| compound | system | theory | remark | oxygen-17 quadrupolar coupling C_Q [MHz] | EFG tensor asymmetry |
|---|---|---|---|---|---|
| InGaZnO4 in the amorphous phase | O atom (neighbours Ga at 1.89 Å (which has 4 O), Zn at 2.01 Å (4 O), Zn at 2.11 Å (4 O), In at 2.17 Å (5 O); 2.4 Å from the defect) at an O vacancy holding one H (charge +1; as H on metal; the missing O was bonded to 2 In and 1 Zn; nearest metals In at 2.1 Å, In at 2.1 Å, Zn at 2.3 Å, Ga at 2.9 Å and Zn at 3.1 Å) | LAK on r²SCAN geometries | such values missed their lab check; a learned potential made the glass; the structure isn't a minimum in HSE06 | -1.44 | 0.74 |